DFT results

compound, space group, method, mixing enthalpy with respect to Cm Ga2PAs and Cm Ga2PSb [meV atom⁻¹]
Ga6P3SbAs2, "Cm, monoclinic", PBEsol+D3(BJ), 11.04